C<sub>13</sub>H<sub>8</sub>Cl<sub>4</sub>N<sub>2</sub> (#2)
functional: r2SCAN+rVV10
hole eff. mass (11° from c): 1.7 m₀
hole effective mass at 13° from [1−10]: 7.0 m₀
hole effective mass at 21° from [110]: 44 m₀

Zn3GaAlSe6 (R3)
functional: r2SCAN meta-GGA
hole eff. mass (ab plane): 3.3 m₀
effective mass of holes in the c direction: 0.46 m₀

Y<sub>2</sub>SiBr<sub>2</sub> (#166)
functional: r2SCAN+rVV10
hole eff. mass (ab plane): 0.71 m₀
effective mass of holes in the c direction: 18 m₀

PdS6I2 (P-1)
functional: r2SCAN+rVV10
valence-band hole effective mass at an angle of 4° to a: 0.54 m₀
hole eff. mass (6° from c): 3.5 m₀
effective hole mass at 7 degrees from the direction perpendicular to the a–c plane: 5.6 m₀

Co<sub>3</sub>Mn<sub>5</sub>O<sub>16</sub> (#8)
functional: r2SCAN+U
valence-band hole effective mass at an angle of 2° to a: 3.4 m₀
effective hole mass parallel to b: 6.0 m₀
hole eff. mass (2° from ab-plane normal): 35 m₀

K<sub>2</sub>ErBiSe<sub>4</sub> (#10)
functional: r2SCAN+rVV10
valence-band hole effective mass at an angle of 2° to a: 0.50 m₀
effective hole mass parallel to b: 2.1 m₀
hole eff. mass (2° from ab-plane normal): 6.7 m₀

C16H15BrCl3NO2 (P-1)
functional: r2SCAN+rVV10
hole effective mass at 20° from [01−1]: 26 m₀
hole effective mass at 9° from [1−1−1]: 39 m₀

RbPbYO<sub>3</sub> (#11)
functional: r2SCAN+rVV10
hole effective mass at 16° from [101]: 1.4 m₀
effective hole mass parallel to b: 4.7 m₀
valence-band hole effective mass at an angle of 21° to a: 6.2 m₀